Crystal & Space group & Case & Method & Remark & Result \\
\hline
HfN$_{3}$TiZr & No. 156 & point defect V$_{Ti}^{0}$, periodic cell with 24 atoms & r2SCAN meta-GGA & - & density of states within about 0.4 eV of the Fermi level 0.286 states/eV per atom \\
IrSeTe & No. 146 & - & DFT (PBE) & doubtful & density of states within about 0.4 eV of the Fermi level 0.653 states/eV per atom \\
Al$_{4}$Co$_{2}$IrNi & No. 25 & point defect V$_{Al}^{0}$ (next to 2 Co, 4 Ir and 2 Ni), periodic cell with 32 atoms & r2SCAN meta-GGA & - & density of states within about 0.4 eV of the Fermi level 0.354 states/eV per atom; spin polarisation near the Fermi level 27.50 %; net spin moment of the cell 4.237 μB; largest spin moment on one atom 0.715 μB \\
AsCuNa & No. 194 & point defect V$_{As}^{0}$, periodic cell with 24 atoms & PBE+D3(BJ) & doubtful & density of states within about 0.4 eV of the Fermi level 0.542 states/eV per atom \\
WAl5 & P6322 & neutral Al vacancy (site 2 of 3), 36-atom cell & revTPSS & - & density of states within about 0.4 eV of the Fermi level 0.265 states/eV per atom \\
CaO$_{6}$Ru$_{2}$Sr & No. 121 & - & DFT-LDA & - & density of states within about 0.4 eV of the Fermi level 0.692 states/eV per atom; spin polarisation near the Fermi level -11.59 %; largest spin moment on one atom 0.790 μB \\
hexagonal close-packed Zn(10$\bar{1}$0) & - & 11.4 Å thick layer & DFT (PBE) & - & density of states within about 0.4 eV of the Fermi level 0.282 states/eV per atom \\
MoS$_{2}$Se$_{2}$Ti & No. 187 & point defect S$_{Mo}^{0}$, periodic cell with 24 atoms & GFN1-xTB (tight binding) & - & density of states within about 0.4 eV of the Fermi level 0.737 states/eV per atom \\
ordered Ta$_{0.25}$Nb$_{0.75}$Co$_{2}$ & No. 115 & - & DFT-LDA & - & density of states within about 0.4 eV of the Fermi level 1.445 states/eV per atom \\
V2Si3C5 & P3m1 & Sb substituting for Si (site 2 of 3), 1 in 12 & DFT (PBE) & - & density of states within about 0.4 eV of the Fermi level 0.393 states/eV per atom; spin polarisation near the Fermi level 7.97 %; net spin moment of the cell 1.329 μB; largest spin moment on one atom 0.132 μB \\
CN$_{5}$Nb$_{2}$Ta$_{4}$ & No. 6 & - & r2SCAN meta-GGA & - & density of states within about 0.4 eV of the Fermi level 0.132 states/eV per atom \\
CK$_{6}$Se & No. 12 & - & RPBE & doubtful: it relaxed to a cell whose proportions differ from the given one's by over 8% & density of states within about 0.4 eV of the Fermi level 0.561 states/eV per atom \\
B2 CoFe & - & point defect Co$_{Fe}^{0}$, periodic cell with 32 atoms & WC & - & density of states within about 0.4 eV of the Fermi level 0.762 states/eV per atom; spin polarisation near the Fermi level -57.28 %; net spin moment of the cell 71.19 μB; largest spin moment on one atom 2.811 μB \\
ZrN & P63/mmc & neutral O interstitial, 36-atom cell & DFT-LDA & - & density of states within about 0.4 eV of the Fermi level 0.267 states/eV per atom \\
NiCuSi & F-43m & Au substituting for Cu, 1 in 8 & r2SCAN meta-GGA & - & density of states within about 0.4 eV of the Fermi level 0.457 states/eV per atom \\
GePb & No. 216 & point defect Al$_{Pb}$, with 12.5% aluminum & DFT (PBEsol) & - & density of states within about 0.4 eV of the Fermi level 0.208 states/eV per atom \\
Si$_{2}$Th & No. 141 & point defect La$_{Th}$, with 10% lanthanum & r2SCAN meta-GGA & - & density of states within about 0.4 eV of the Fermi level 0.621 states/eV per atom \\
AlInN$_{2}$Zr$_{4}$ & No. 187 & point defect V$_{In}^{0}$, biaxially strained by -2% in the (0001) plane, cell of 32 atoms & DFT (PBEsol) & - & density of states within about 0.4 eV of the Fermi level 0.472 states/eV per atom \\
CSi$_{5}$ & No. 187 & point defect V$_{C}^{0}$, periodic cell with 36 atoms & DFT (PBEsol) & - & density of states within about 0.4 eV of the Fermi level 0.225 states/eV per atom \\
Hf$_{2}$N$_{3}$Zr$_{2}$ & No. 160 & -0.8% biaxial strain in the (0001) plane, indexed on the ordered cell & DFT (PBE) & doubtful & density of states within about 0.4 eV of the Fermi level 0.442 states/eV per atom \\
CNRuV & No. 156 & point defect W$_{V}$ (next to 6 N), substitution level 1/8 & rSCAN & doubtful: the average over energy may be far from the value at the Fermi level itself, and can even change the other way & density of states within about 0.4 eV of the Fermi level 0.571 states/eV per atom \\
CaZn2Cu3 & Cmmm & - & r2SCAN meta-GGA & - & density of states within about 0.4 eV of the Fermi level 0.418 states/eV per atom \\
GaTi$_{2}$ & No. 194 & point defect In$_{Ga}$, substitution level 1/12 & DFT (PBE) & - & density of states within about 0.4 eV of the Fermi level 1.090 states/eV per atom \\
cubic AsBaPt & - & - & DFT (PBEsol) & - & density of states within about 0.4 eV of the Fermi level 0.420 states/eV per atom \\